orthorhombic K2ZrTeS2 (No. 63) by r2SCAN+rVV10 → 3p orbital population per K atom (occupied states) 6.0, barycentre of the filled part of the K 3p band referenced to the valence band edge Ev -13.89 eV, 4d orbital population per Zr atom (occupied states) 2.7, 5s orbital population per Te atom (occupied states) 1.8, barycentre of the filled part of the Te 5s band referenced to the valence band edge Ev -9.80 eV, 5p orbital population per Te atom (occupied states) 4.8
triclinic C16H20O3 (No. 2) by r2SCAN+rVV10 → nearest-neighbour H–O distance 0.98 angstrom, nearest-neighbour C–H distance 1.08 angstrom, nearest-neighbour C–O distance 1.24 angstrom, C–C nearest-neighbor distance 1.37 angstrom
orthorhombic La2Mg4FeCu (No. 38) by DFT (r2SCAN) → formation energy per atom -0.03 eV/atom
trigonal Fr3AmSb2O6 (No. 164) by DFT (r2SCAN) → 6d orbital population per Am atom (occupied states) 1.3, barycentre of the filled part of the Am 6d band referenced to the valence band edge Ev -4.30 eV, 5f orbital population per Am atom (occupied states) 6.2, barycentre of the filled part of the Am 5f band referenced to the valence band edge Ev -0.60 eV, 5s orbital population per Sb atom (occupied states) 1.3, barycentre of the filled part of the Sb 5s band referenced to the valence band edge Ev -7.83 eV
orthorhombic Sc6PdIn5 (No. 65) by DFT (r2SCAN) → ωp 3.07 eV, √⟨v_F²⟩ 3.48 ×10⁵ m/s, figure of merit ρ0λ 20.4 ×10⁻¹⁶ Ω m², ωp,min 2.95 eV, maximum Drude plasma frequency 3.20 eV, ρ0λ along the best axis 19.2 ×10⁻¹⁶ Ω m²
LaCuFeO4(O2) (P1) by r2SCAN+U → largest on-site spin moment (sphere-integrated) 3.76 μB
rhombohedral Ca3SnBr8 (No. 166) by r2SCAN+rVV10 → formation energy per atom -1.92 eV/atom
Zr3Cu4P2 (P-62m) by DFT (r2SCAN) → CIELAB lightness 76, a* value 0.00, CIE 1976 b* coordinate 0.00, chroma C* 0.00